DFT results

We ran optB88-vdW//r2SCAN+rVV10 on the reaction [C2H5O]* + Ru(EtCp)2 → EtCp* + [C2H5O]Ru(EtCp) (Ru(EtCp)2 = bis(ethylcyclopentadienyl)ruthenium) at a full inhibitor layer of ethanol (bound by EtOH + OH* → C2H5O* + H2O; 5.9 per nm²), less one molecule per cell, on OH-terminated amorphous HfO2 (6.7 OH nm⁻²) (1.19 nm² periodic slab model) (remark: not checked against measurements; from a constrained structure, not a true saddle; one patch of a glass that a learned potential made) and found that its E_TS − E(separated reactants) is 4.37 eV and its activation barrier relative to the adsorbed state is 5.52 eV.
We ran rev-vdW-DF2 on r2SCAN+rVV10 geometries on the reaction Si-N + NH3 → Si-NH2 + H-N of one molecule with one Si-N bond in Si44N62H26 model of a-SiN:H with 20% hydrogen content (at one 1.79 Å bond picked for a low transition state and for a low product, with the attacked Si bonded to 1 H and 3 N, and the leaving N to 1 H and 2 Si at angles of 109° and 136° to the bond) (remark: barely checked against measurements; the glass is a bond-switching model; probably about 0.2 eV too low, to judge by coupled cluster on molecules; includes a lasting rearrangement of the glass) and found that its ΔE‡ (relative to the separated gas molecule and glass) is 0.32 eV.
We ran r2SCAN+rVV10 on the reaction HfCl4 → HfCl3* + Cl* at a full inhibitor layer of butanal (bound by butanal → C4H7O* + ½ H2; 3.8 per nm²), less one molecule per cell, on bare Ru(0001) surface (1.57 nm² periodic slab model) (remark: not checked against measurements; from a constrained structure, not a true saddle; the inhibitors move aside, over an unknown barrier) and found that its E_TS − E(separated reactants) is -2.37 eV, its activation barrier relative to the adsorbed state is 0.21 eV and its ΔE_TS, inhibited minus uninhibited surface, each at its best site is 0.44 eV.
When the reaction Mo(CO)6 → Mo(CO)5* + CO at a full inhibitor layer of butylamine (bound by BuNH2 + OH* → C4H10N* + H2O; 3.6 per nm²), less one molecule per cell, on OH-terminated amorphous Al2O3 (7.2 OH nm⁻²) (1.11 nm² periodic slab model) is calculated with HSE06-D3(BJ)//r2SCAN+rVV10 (remark: not checked against measurements; an unconfirmed saddle; one patch of a glass that a learned potential made; the slab has a lower form), the E_TS − E(separated reactants) is 0.42 eV and the activation barrier relative to the adsorbed state is 1.13 eV.
We ran PBE0-D3(BJ) on r2SCAN+rVV10 geometries on the reaction Si-N + H2 → Si-H + H-N of one molecule with one Si-N bond in H-containing amorphous SiBCN (8 at.% H, simulated as Si28B24N54C8H10) (at one representative 1.75 Å Si–N bond, attacked Si coordinated by 4 N, leaving N by 1 B and 2 Si at 109° and 129° to that bond) (remark: barely checked against measurements; the glass is a bond-switching model; this glass's gap and easiest reactions may be those of defects; probably about 0.2 eV too low, to judge by coupled cluster on molecules; the attacked bond doesn't fully break) and found that its ΔE‡ (relative to the separated gas molecule and glass) is 2.83 eV and its activation barrier ΔE‡ referenced to the molecule's most stable precursor state at the bond is 2.59 eV.
We ran HSE06-D3(BJ)//r2SCAN+rVV10 on the reaction O-H* + Mo(C6H6)2 → O-Mo(C6H6)(C6H6·H)* on amorphous SiO2 with 4.1 OH per nm² (1.45 nm² cell) (remark: r2SCAN+rVV10 missed its lab check on barriers; a lower path may exist; a structure isn't fully relaxed; one patch of a glass that a learned potential made; the slab has a lower form) and found that its E_TS − E(separated reactants) is 0.15 eV.
When the reaction O-H* + HfCp(OMe)3 → O-Hf(OMe)3* + CpH (HfCp(OMe)3 = (cyclopentadienyl)trimethoxohafnium) on OH-terminated amorphous Ta2O5 (4.7 OH nm⁻²) (1.27 nm² periodic slab model) is calculated with r2SCAN+rVV10 (remark: this method missed its lab check on barriers; one patch of a glass that a learned potential made; the slab has a lower form), the E_TS − E(separated reactants) is -1.25 eV.
When the reaction O-H* + WF6 → O-WF5* + HF on TiN(111) with a full monolayer of O at the next-layer N lattice sites and 1/3 ML H bonded to O (0.93 nm² periodic slab model) is calculated with rev-vdW-DF2//r2SCAN+rVV10 (remark: r2SCAN+rVV10 missed its lab check on barriers), the E_TS − E(separated reactants) is 0.04 eV.